α-Ga2O3 in R-3c, Si substituting for Ga, 1 in 16 by PET-OMAD-S (machine-learned potential) -> substitution energy -1.22 eV
Sn2S3Se in P3m1, As substituting for Se, 1 in 4 by r2SCAN+D3(BJ) -> substitution energy 1.78 eV
In2ScGaO6 in R3, Hg substituting for In (site 2 of 2), 1 in 8 by SevenNet-l3i5+D3(BJ) (machine-learned potential) -> substitution energy 3.73 eV
BaSrLiReO6 in F-43m, Mo substituting for Re, 1 in 4 by DFT (PBE) (remark: doubtful) -> substitution energy 0.15 eV
orthorhombic ordered GeS₀.₅Se₀.₅ in Pmn2₁, #31, Ga_Ge (next to 3 S), 1/16 substitution by rev-vdW-DF2 -> substitution energy 0.18 eV
tetragonal In₃P₂As in I4̄m2, #119, Te_As, 1/5 substitution by SevenNet-0 (machine-learned potential) -> substitution energy 0.10 eV
trigonal ZnMnS₂ in P3m1, #156, Fe_Mn, 1/9 substitution by PET-OMat-S (machine-learned potential) (remark: not the ground state) -> substitution energy 0.91 eV
orthorhombic ordered Ga₀.₅Al₀.₅N in Pmc2₁, #26, Mg_Al, 1/8 substitution by DFT (PBE) -> substitution energy 3.10 eV
trigonal AlGa₂P₂As in P3m1, #156, Se_As, 1/4 substitution by DFT (PBE) -> substitution energy 0.37 eV
TaNbP2 in Imm2, W substituting for Ta, 1 in 9 by r2SCAN meta-GGA (remark: doubtful: it includes the strain energy of another functional's geometry) -> substitution energy 1.08 eV
SnSi3O8 in Cmmm, F substituting for O (next to 3 Si), 1 in 32 by SevenNet-0 (machine-learned potential) -> substitution energy -0.39 eV
trigonal Te in P3₁21, #152, As_Te, 1/27 substitution by PBE+D3(BJ) (remark: doubtful) -> substitution energy 0.11 eV